Formula; Case; Functional; Remark; EB(Ru 3d5/2) − EB(substrate Ru 3d5/2) [eV]; Ru 3d5/2 core-level shift excluding final-state screening, relative to the same line of the substrate [eV]; Ru 3d5/2 final-state shift vs. the substrate line [eV]
bare RuAl(110); "surface Ru atom (bonded to 6 Al and 4 Ru, and to Ru of the adsorbate; 0.1 Å above the adsorbate-free surface's top heavy atom) beside intact adsorbed RuCp2, coverage 1.00 per nm²"; r2SCAN ΔSCF on r2SCAN+rVV10 geometries; "its lab check passed, but had no case like this; partly dissociated, with a bond stretched by over 18%; at best metastable, as a reacted form is lower"; -0.11; -0.02; -0.09